Task: estimate the optB86b-vdW result for a neutral S antisite on the Pb site (S_Pb) in galena (lead sulfide) (space group Fm-3m) (32-atom host supercell, S-rich regime) (remark: doubtful: it includes the strain energy of another functional's geometry).
Answer: formation energy 1.47 eV

Task: estimate the r2SCAN result for Nb2Mo2Se5S (space group Pm).
Answer: mean interatomic distance between selenium and its 3 nearest neighbouring atoms 2.555 Å and mean interatomic distance between sulfur and its 3 nearest neighbouring atoms 2.605 Å